When a C atom (bonded to O and 2 C, and to Si of the surface) of intact adsorbed acetylacetone (enol) on bare 2×2 adatom–rest-atom reconstructed (111) face of Si (0.65 nm⁻² coverage) is calculated with PBEsol ΔSCF on r²SCAN+rVV10 geometries (remark: the real surface's full reconstruction is left out; at best metastable, as a reacted form is lower), the BE(C 1s) relative to E_vac of the surface prior to adsorption (single-line experimental calibration) is 290.70 eV.
When a C atom (in C5HF6O2; bonded to O and 2 C, and to Ta of the surface; one of 2 alike) of reacted hexafluoroacetylacetone (enol) (split into C5HF6O2 (on Ta) and H (on Ta)) on bare θ-TaN(0001), ending in Ta (1.12 nm⁻² coverage) is calculated with RPBE ΔSCF on r²SCAN+rVV10 geometries (remark: its lab check passed, but had no case like this; the surface is metastable, as it has a lower form; other products may be lower), the C 1s BE (vs. EF, one-point calibration to experiment) is 285.20 eV.